DFT-PBEsol predicts that RbCsAu4AsP (F222) has a median photon energy of the optical transitions of 2.089 eV and a RbCsAu$_{4}$P$_{2}$–RbCsAu$_{4}$As$_{2}$ mixing energy (I-4m2 endmembers as reference) of 0.124 meV/atom.
DFT-HSE06 predicts that rhombohedral Rh$_{4}$BiP$_{3}$S$_{4}$ (R3) has a median photon energy of the optical transitions of 4.237 eV and a RhBiS–RhPS mixing energy (P213 endmembers as reference) of 97.71 meV/atom.
DFT-HSE06 gives monoclinic zinc metavanadate (C2) a median photon energy of the optical transitions of 7.218 eV.
evGW0@PBEsol gives orthorhombic Bi$_{2}$OS$_{2}$ (Cmc2$_{1}$) a median photon energy of the optical transitions of 4.355 eV.
OFR2 gives pyrochlore scandium digermanate a median photon energy of the optical transitions of 7.989 eV.
DFT-PBEsol gives monoclinic Si$_{2}$AsNO (P2$_{1}$) a median photon energy of the optical transitions of 5.393 eV.
SCAN+rVV10 predicts that rhombohedral Tl$_{3}$WO$_{3}$F$_{3}$ (R3) has a median photon energy of the optical transitions of 6.797 eV.
DFT-r2SCAN gives cubic cadmium monoxide (Pm-3n) a median photon energy of the optical transitions of 3.413 eV.